DFT results

When R-3m Cs2O(10-14) on P31c Ge3N4(10-10) is calculated with r2SCAN+rVV10 with HSE06 band edges, the valence band lineup (Cs2O measured from Ge3N4) is 1.29 eV and the conduction band lineup (Cs2O measured from Ge3N4) is -0.262 eV.